Task: estimate the DFT-r2SCAN result for Pb3AuBa (I4mm, #107).
Answer: net moment 0.00 μB per atom

Task: estimate the DFT-r2SCAN result for Ga2BeCoTh (I4mm, #107).
Answer: net moment 0.00 μB per atom

Q: What does r²SCAN+rVV10 give for CuBiLi2Cl6 (R3, #146)?
A: The net moment is 0.00 μB per atom.

Q: What does DFT-r2SCAN give for NiLi (P-6m2, #187)?
A: The net moment is 0.00 μB per atom.

Task: estimate the r²SCAN+rVV10 result for NaBe2BO3F2 (Ccc2, #37).
Answer: net moment 0.00 μB per atom

Q: What does DFT-r2SCAN give for YKSb4O12 (P-31m, #162)?
A: The net moment is 0.00 μB per atom.

Q: What does DFT-r2SCAN give for TaRaO3 (Pm-3m, #221)?
A: The net moment is 0.00 μB per atom.

Task: estimate the DFT-HSE06 result for dolomite-type BaTiB2O6 (R-3, #148).
Answer: net moment 0.00 μB per atom

Q: What does r²SCAN+rVV10 give for Ba2Sb3 (Immm, #71)?
A: The net moment is 0.00 μB per atom.

Task: estimate the DFT-r2SCAN result for Na2Mg5Cu4 (I4/mmm).
Answer: net moment 0.00 μB per atom

Task: estimate the DFT-r2SCAN result for Pt2LaSrSb2 (Imm2, #44).
Answer: net moment 0.00 μB per atom

Task: estimate the DFT-r2SCAN result for InHS2 (Pmn21, #31).
Answer: net moment 0.00 μB per atom

Task: estimate the r²SCAN+rVV10 result for Ti3AuO (Pm-3m).
Answer: net moment 0.38 μB per atom

Q: What does r²SCAN+D4 give for ScGeTe3 (R-3)?
A: The net moment is 0.00 μB per atom.

Task: estimate the DFT-PBEsol result for ThS (P63/mmc, #194).
Answer: net moment 0.00 μB per atom

Q: What does DFT-r2SCAN give for Ac3Ir (P-3m1)?
A: The net moment is 0.00 μB per atom.